Computed values

A sheet of Zr2S3Se (space group Pmn21) (4 layers) was studied in HSEsol, where its theoretical electronic band gap equals 1.33 eV.
Within r2SCAN meta-GGA, the neutral point defect V<sub>Se</sub> in a sheet of Ta<sub>5</sub>Se<sub>2</sub> (28-atom supercell) is found to have a distance between the outermost atomic planes of 8.926 Å, an average nearest-neighbor outward relaxation at the defect site of -0.030 Å and a greatest distance moved by any host atom of 0.090 Å.